Simulation summary

Rb2AcOsO6 [Fm-3m], (110) surface, 9.2 Å film | r2SCAN meta-GGA | vacuum work function 3.49 eV